DFT results

r2SCAN+rVV10 predicts that one H2O molecule in amorphous InGaZnO4 (at one cell's lowest site, centred 2.09 Å from the nearest atom of the undisturbed glass, closest contact H to O 1.45 Å, at rest) (remark: a learned potential made the glass; for the intact gas, which may also react with the glass) has a harmonic vibrational frequency of the guest's highest mode with the glass atoms frozen of 2790 1/cm, a guest harm. vib. freq. (2nd highest, glass fixed) of 2660 1/cm, a 3rd highest harmonic vibrational wavenumber of the guest in the rigid glass of 1670 1/cm, a 4th highest harmonic frequency from the guest-only partial Hessian of 1010 1/cm, a 5th highest harmonic frequency from the guest-only partial Hessian of 970 1/cm and a 6th highest harmonic frequency from the guest-only partial Hessian of 890 1/cm.
PBEsol on rescaled r2SCAN geometries gives one additional O atom incorporated in an amorphous Ti₃₅Si₂₂N₄₃ matrix (in one cell, at the highest saddle of the easiest endless path, with nearby atoms Si 1.84, Si 1.85, Ti 2.09 Å away, without zero-point energy) (remark: not checked against measurements; for H in metallic glasses such barriers are mostly above the measured ones; a learned potential made the glass) an activation energy for permeation per atom relative to triplet O₂ gas of -1.84 eV and an activation energy for diffusion Qd of 2.22 eV.
r2SCAN+rVV10+SOC gives Ge on Sn's site in free-standing monolayer 1T-SnS2 (remark: such values missed their lab check) a double acceptor level (-1/-2) above Ev of 2.76 eV, a double acceptor level (-1/-2) below Ec of -0.81 eV, a charge-state transition energy E(-1/-2) on the absolute vacuum scale of -4.35 eV, a transition level (+2/0) above Ev of -0.12 eV, a transition level (+2/0) below Ec of 2.08 eV and a charge-state transition energy E(+2/0) on the absolute vacuum scale of -7.23 eV.
r2SCAN+rVV10 predicts that tetragonal (P42/nmc) ZrO2 (clamped to the polar phase's (101) plane at -1% biaxial strain, in its own lowest orientation) has a mean Bader net atomic charge on zirconium of 2.70 e and a mean Bader net atomic charge on oxygen of -1.35 e.
optB88-vdW//rev-vdW-DF2 gives the reaction Al(CH2CHCH2)(N(CH3)2)2* → Al(CH2CHCH2)(N(CH3)2)* + N(CH3)2* on Al/Rh-terminated RhAl(110) (remark: the same calculation in rev-vdW-DF2 missed its lab check) a barrier height from the adsorbed reactant to the transition state of 0.91 eV and a transition-state energy referenced to the vapor-phase reactant of -2.37 eV.
rev-vdW-DF2 gives CH₂N on the (111) surface of rhodium (remark: this method missed its lab check) a formation energy w.r.t. CH₄(g) + NH₃(g) + H₂(g) of 1.02 eV.
r²SCAN predicts that Pca21-phase HfO₂ in which Si fills adjacent cation planes normal to b in turn, on 6.25% of the cation sites (Hf₃₀Si₂O₆₄ cell at its equilibrium lattice parameters) (remark: not checked against measurements) has a lattice parameter a of 5.256 angstrom, a lattice constant b of 5.029 angstrom and a c lattice parameter of 5.051 angstrom.
r2SCAN-D4//ωB97X-D3(BJ) predicts that gaseous Te(OMe)2 (name: dimethoxotellurium) (remark: not checked against measurements) has a vertical ionization energy of 8.05 eV, an adiabatic IE of 7.76 eV, an adiabatic electron affinity (AEA) of 1.34 eV and a vertical detachment energy of the anion of 2.52 eV.
PBEsol + Boltzmann transport with a constant mean free path predicts that PdBe12 in I4/mmm (r2SCAN structure) (remark: not checked against measurements) has an orbital contribution to the transverse MR ratio (3-axis avg., B·λ = 100 T·nm) of 1.4 %, an orbital contribution to the transverse MR ratio (3-axis avg., B·λ = 1000 T·nm) of 44 %, a relative resistivity change from orbital motion in a longitudinal magnetic field, averaged over three axes at Bℓ = 100 T nm of 0.36 % and a relative resistivity change from orbital motion in a longitudinal magnetic field, averaged over three axes at Bℓ = 1000 T nm of 8.6 %.
transition-state theory on rev-vdW-DF2//r2SCAN+rVV10 predicts that the reaction H* + H* → H2(g) (recombinative desorption) at the two atoms of one dimer (Si-H and Si-H) on otherwise bare Si(001)-2×1 with one Ga atom in the nearest like top site that isn't bonded to the site (slab model with a 2.36 nm² lateral cell) (remark: r2SCAN+rVV10 missed its lab check on barriers) has a log k (base 10, s⁻¹), 400 °C of -4.0, a log k (base 10, s⁻¹), 600 °C of 0.0, a log k (base 10, s⁻¹), 800 °C of 2.6 and a log k (base 10, s⁻¹), 1000 °C of 4.3.
harmonic transition-state theory on RPBE//rev-vdW-DF2 gives the H-elimination step SiHN(C(CH₃)(NCH₃))(CH₃)(ad) → SiN(C(CH₃)(NCH₃))(CH₃)(ad) + H(ad) on Ru(101̄5) a base-10 logarithm of the forward reaction rate constant in s⁻¹ at 200 °C of 13.0, a base-10 logarithm of the forward reaction rate constant in s⁻¹ at 300 °C of 13.1, a base-10 logarithm of the forward reaction rate constant in s⁻¹ at 400 °C of 13.1 and a log10 of the backward rate constant in site⁻¹ s⁻¹ at 300 °C and unit coverages of 1.7.
ωB97M-V//ωB97X-D3(BJ) predicts that gaseous VCl3(NMe2)⁺ (singlet, cation of: trichloro(dimethylamido)vanadium) has an electronic energy of the triplet state with respect to the singlet state of 0.43 eV.
GGA-PBEsol gives the band of the bend of SiH bonded to three Si (4 modes per cell) at the reacting site before the step Si-H* + SiMe3Cl → Si-SiMe3* + HCl on H-terminated Si(100)-(2×1) (one H per dimer atom) (computational cell 1.2 nm² in area) an intensity-weighted centroid of the harmonic frequencies of 583 1/cm.
r2SCAN+rVV10 gives the (112̄0)-oriented 180° domain wall in BeO with the wurtzite structure (armchair IDB, +2% biaxial strain in the c-plane) (remark: this method missed its lab check) an expansion perpendicular to the domain wall of 3 pm.
LAK predicts that PbTaSe₂ (lead tantalum selenide) in P6̄m2 (crystal structure from r2SCAN) (remark: the lattice has imaginary phonons at 295 K in one or more functionals) has a ρ₀λ product along a (constant mean free path approximation) of 14.7 ×10⁻¹⁶ Ω m², a c-axis ρ₀λ figure of merit in the constant-mean-free-path approximation of 51.4 ×10⁻¹⁶ Ω m² and a product of bulk resistivity and electron mean free path ρ0λ (constant λ, conductivity averaged over directions) of 19.3 ×10⁻¹⁶ Ω m².
RPBE//r2SCAN+rVV10 gives the etch step *TiF2 + HCl(g) → *TiF2-Cl + H (on 1 F) (HCl splitting its H-Cl bond) on fluorinated anatase TiO2(101), with 5.2 terminal F and 5.2 bridging F per nm² (simulation box with 1.16 nm² in-plane area) (remark: not checked against measurements) an initial-state adsorption energy Ead (negative for binding) of 0.07 eV and an energy of the same dissociation (from the separated reactants to its lowest product found, which may be bonded otherwise than in the equation) of 1.46 eV.
r²SCAN gives the F_O defect in a-In-Ga-O (In/Ga = 3/1) (at an O site with original Ga–O bonds of 1.84 and 1.98 Å and In–O bonds of 2.24 and 2.43 Å, EF at the CBM, referenced to ½F₂ and ½O₂) (remark: a learned potential made the glass; not checked against measurements; one site in one model; in a larger cell the conduction band may take its electrons) an E^f (q = -1) of 1.92 eV.
B2GP-PLYP-D3(BJ)//ωB97X-D3(BJ) predicts that the gas-phase dissociation W(CO)4(NCMe) → W(CO)4 + MeCN (NCMe: acetonitrile) (remark: not checked against measurements) has a BDE(0 K) of 1.72 eV.
HSE06 on r2SCAN geometries gives one extra Ba atom in organosilicate glass (SiCOH) with a 1:1 methyl:Si ratio (electron chemical potential at midgap) (remark: not checked against measurements; the glass is a bond-switching model) a minimum-energy charge state q of 2 e.
RPBE//rev-vdW-DF2 gives CH₃C(CH₃)N on the (110) surface of molybdenum (remark: the same calculation in rev-vdW-DF2 missed its lab check) a formation energy w.r.t. CH₄(g) + NH₃(g) + H₂(g) of 2.14 eV.
transition-state theory on r2SCAN+rVV10 gives bis(ethylcyclopentadienyl)ruthenium adsorbed on a full inhibitor layer of butanal (bound by butanal → C4H7O* + ½ H2; 6.1 per nm²), less one molecule per cell, on clean Co(0001) surface (1.47 nm² supercell, gas pressure 10 Pa) (remark: not checked against measurements; the reference layer relaxed to a lower form; with estimated vibrations) a lg θeq for molecular adsorption at 250 °C, with no reactions considered of -11.0.
ωB97M-V/SMD//B3LYP-D4 predicts that the aqueous reaction Si(NH2)3(NHSiH3) + H2SO4 → SiH3(NH2) + Si(NH2)3(OS(O)2(OH)) (undissociated molecules at 1 mol/L in pure water, no explicit solvent) (remark: checked against only a few measurements) has a ΔG of reaction (25 °C) of -118.3 kJ/mol and an electronic energy of reaction of -123.7 kJ/mol.
PBE0-D3(BJ)/SMD//B3LYP-D4 with no outer waters predicts that [Fe(H₂O)₆]³⁺(aq) + C₂F₃O₂⁻(aq) ⇌ [Fe(C₂F₃O₂)(H₂O)₅]²⁺(aq) + H₂O (ligand, in any protonation state: trifluoroacetate) (remark: the same calculation in ωB97M-V/SMD missed its lab check; the method's mean absolute error on like measurements is 8.8 log units) has a lg K for complex formation at 25 °C of 7.8.
PBEsol (partly with r2SCAN force constants) + T-matrix and Boltzmann transport predicts that a magnesium atom occupying a germanium lattice site in zinc-blende Ge₀.₅Si₀.₅ in F4̄3m (ordered model, q = -2, n_def = 1×10²⁰ cm⁻³, without phonon-carrier scattering) (remark: the same calculation in r2SCAN missed its lab check on dopants that give free carriers; the change in the bonds probably reaches beyond the atoms calculated; the real, disordered material conducts heat much less well) has an average phonon-defect scattering rate at 0.5 THz of 0.051 ns⁻¹, an average phonon-defect scattering rate at 1 THz of 0.88 ns⁻¹, an average phonon-defect scattering rate at 1.5 THz of 6.3 ns⁻¹, an average phonon-defect scattering rate at 2 THz of 83 ns⁻¹, an average phonon-defect scattering rate at 3 THz of 80 ns⁻¹ and an average phonon-defect scattering rate at 4 THz of 65 ns⁻¹.
r2SCAN on HSE06 geometries gives nitrogen at an interstitial site in bixbyite In₂O₃ (charge 0, spin 1/2, about C1 symmetry, nucleus: In with 5 O at 2.12 to 2.24 Å and 1 N at 2.16 Å, 2.16 Å from the atom with the most spin) (remark: the isotropic part lacks core polarization) an isotropic hyperfine coupling constant a_iso for ¹¹⁵In of -68.6 MHz and an anisotropic ¹¹⁵In hyperfine interaction constant b (A∥ = a + 2b) of 6.22 MHz.
r2SCAN+rVV10 predicts that wz-GaN with a cation-site Gd concentration of 50% (relaxed lattice parameters and positions (zero stress), one Ga₂₄Gd₂₄N₄₈ SQS, no configurational averaging) has a mean Bader net atomic charge on gallium of 1.59 e, a mean Bader net atomic charge on gadolinium of 1.88 e and a mean Bader net atomic charge on nitrogen of -1.73 e.
ωB97M-V/SMD//B3LYP-D4 gives F⁻-induced Si–O bond scission in Si(CH₃)(OH)₂–OSi(OH)₃ (low-k SiCOH cluster model) in aqueous solution (associative pathway, 3 additional explicit waters, etchant concentration 1 mol/L) (remark: this method missed its lab check) a complexation free energy at 25 °C (reactant complex minus separated reactants) of 3.0 kJ/mol, a Gibbs free energy change at 25 °C from the separated reactants to transition state 1 (Si-F bond-forming step) of 45.9 kJ/mol, a free energy ΔG of the reaction intermediate referenced to infinitely separated reactants (adduct, 25 °C) of 33.6 kJ/mol, a Gibbs free energy change ΔG on going from the separated reactants to the second TS (Si–O scission) at 25 °C of 59.8 kJ/mol and a relative Gibbs energy of the post-reaction complex (25 °C, separated reactants as zero) of 36.9 kJ/mol.
rev-vdW-DF2 gives Cu substituting for one Ni atom at a depth of 0.7 Å in Si-terminated NiSi₂(111) a height of Cu relative to the top atomic plane of the clean surface of -0.55 angstrom, an off-center displacement of Cu of 0.17 angstrom, a nearest-neighbor Cu–Si distance of 2.38 angstrom, a net charge on copper (Bader partitioning) of -0.48 e and a maximum host-atom displacement Δr_max of 0.12 angstrom.
r2SCAN+rVV10 gives the etch step (*O)2TiF2 + H2O(g) → (*O)TiF2(OH) + *OH (H2O breaking the Ti-O back bond; once the site has reacted with 1 HF; Ti in place of the reacting Si atom; the site also has a dative bond to *OH) on OH-terminated SiO₂(101) (α-cristobalite, single silanols, 4.9 OH nm⁻²) (simulation box with 1.63 nm² in-plane area) (remark: not checked against measurements; other bonds change too) an energy of reaction from isolated reactants to product at the most favorable site sampled of -0.07 eV.
r2SCAN+rVV10 gives a T-phase (P42/nmc) HfO₂ (112) film with 8 layers of metal ions and vacuum on both sides (NH₃ adsorbed on both surfaces at 1 per 36 Å² each, indexed to lattice parameters 3.6, 3.6 and 5.2 Å) (remark: not checked against measurements; it may have no barrier to the lower form; only metastable) an E_surf (mean of both faces, relative to the crystal and free NH3 at 0 K) of 1.23 J/m^2, a total energy referenced to the bulk monoclinic (P21/c) crystal and isolated NH₃ molecules at T = 0 K of 476.8 meV per cation, a binding energy per adsorbed NH₃ relative to the pristine film (negative for favorable binding) of -1.945 eV and an energy relative to the most stable structure found for this film of 27 meV per cation.
transition-state theory with Eckart tunneling on CCSD(T)//ωB97X-D3(BJ) gives the vapor-phase conversion of Co(CO)₃ into CoHI(CO)₃ via HI oxidative addition (remark: the same calculation in ωB97M-V missed its lab check on rates; overstated, as the saddle lies below the reactants; may be far slower at low pressure; its basis overbinds saddles with such heavy atoms, so the barrier is probably too low) a log₁₀ of the second-order rate constant (cm³ molecule⁻¹ s⁻¹) in the infinite-pressure limit at 100 °C of -9.6, a log₁₀ of the second-order rate constant (cm³ molecule⁻¹ s⁻¹) in the infinite-pressure limit at 200 °C of -9.6, a log₁₀ of the second-order rate constant (cm³ molecule⁻¹ s⁻¹) in the infinite-pressure limit at 300 °C of -9.8 and a log₁₀ of the second-order rate constant (cm³ molecule⁻¹ s⁻¹) in the infinite-pressure limit at 400 °C of -10.1.
CCSD(T)//ωB97X-D3(BJ) gives the reaction YH₂(NH₂)(g) + e⁻ → YH₂⁺(g) + NH₂⁻(g) + e⁻ (remark: not checked against measurements) a thermodynamic threshold (T = 0 K) of 9.89 eV.